Calculated properties

In₃AlO₆ (#148) by py-sc-fermi, on r²SCAN's energies with HSE06's band edges => electron chemical potential at 700 K measured from the top of the valence band 1.36 eV, log₁₀ of the hole density p (cm⁻³) at 700 K 11.7
zircon-type tantalum orthoborate by py-sc-fermi, on r²SCAN's energies with HSE06's band edges => electron chemical potential at 700 K measured from the top of the valence band 1.30 eV, log₁₀ of the hole density p (cm⁻³) at 700 K 11.4